Task: estimate the DFT-HSE06 result for Ni(O2)Cl (space group P-1).
Answer: computed min. direct gap 1.21 eV